DFT results

r2SCAN meta-GGA run on Al₂InNAs₂ (P1) finished: average DOS within approximately ±0.4 eV of the Fermi level = 0.062 states/eV per atom